First-principles data

| crystal | symmetry | system | functional | remark | electron effective mass [electron masses] |
|---|---|---|---|---|---|
| hexagonal HgZn2S3 | No. 186 | - | optB88-vdW | - | 0.10 |
| trigonal Cd8S7O | No. 156 | - | WC | - | 0.10 |
| orthorhombic NaO2Cl | No. 63 | - | GGA-PBEsol | - | 0.98 |
| rhombohedral Cd2BiSbO6 | No. 148 | - | r²SCAN | - | 0.76 |
| cubic FrCsTiCl6 | No. 216 | - | r2SCAN+D3(BJ) | - | 2.92 |
| Cu2SiS3 | Imm2 | - | MS0 | - | 0.41 |
| tetragonal MgCdO2 | No. 122 | - | TASK | - | 0.34 |
| monoclinic CsKTl2O2 | No. 8 | - | r²SCAN | - | 0.50 |
| tetragonal Ba2ZnO2ClBr | No. 107 | - | vdW-DF-C09 | - | 0.36 |
| Hf2N2Se | Immm | - | r²SCAN | doubtful | 0.45 |
| monoclinic Ba2SrCaC4O12 | No. 6 | - | GGA-PBEsol | doubtful | 1.59 |
| triclinic Ag2Ga2SeSTe2 | No. 1 | - | MS-PBEl | - | 0.08 |
| Cs2AgBiBr6 | Fm-3m | at 1 GPa | LDA | - | 0.27 |
| tetragonal RbCsSe | No. 129 | - | AM05 | - | 0.30 |
| tetragonal SrPbO3 | No. 140 | - | TASK | - | 0.27 |
| cubic Mg2AlNbO6 | No. 225 | - | mBJ | - | 0.86 |
| rhombohedral Rb3TeO3F3 | No. 146 | - | r²SCAN | - | 0.67 |
| tetragonal BeZnSnSiP4 | No. 82 | - | GLLB-SC | - | 0.30 |
| rhombohedral InGa3Te2Se2 | No. 160 | - | r2SCAN+D3(BJ) | - | 0.12 |
| CuGa3P2Te2 | P-4m2 | - | WC | doubtful: the gap is so narrow that the bands may be inverted | 0.06 |
| rhombohedral CsInI2 | No. 166 | - | r²SCAN | - | 0.47 |
| monoclinic AcInS2 | No. 11 | - | MN15-L | doubtful | 0.60 |
| tetragonal ZnAt2 | No. 122 | - | r²SCAN | - | 0.22 |
| monoclinic MgSbS2Br | No. 12 | - | GGA-PBEsol | - | 0.38 |
| orthorhombic Pb2HfSnO6 | No. 44 | - | GGA-PBEsol | - | 0.38 |
| monoclinic PbCd5Se6 | No. 12 | - | r²SCAN | - | 0.22 |
| tetragonal AuCuAl2Te4 | No. 121 | - | r2SCAN+SOC | - | 0.11 |
| rhombohedral MgSc2ZrO6 | No. 146 | - | vdW-DF-C09 | - | 2.04 |
| tetragonal Ag2CuTaTe4 | No. 111 | - | r2SCAN+D3(BJ)-ATM | - | 1.01 |
| In5Al3Sb8 | Cm | - | GGA-PBEsol | doubtful: the gap is so narrow that the bands may be inverted | 0.02 |
| rhombohedral CaZnSe2 | No. 166 | - | SG4 | - | 0.33 |
| orthorhombic CsScTe2 | No. 40 | - | SOGGA | - | 1.77 |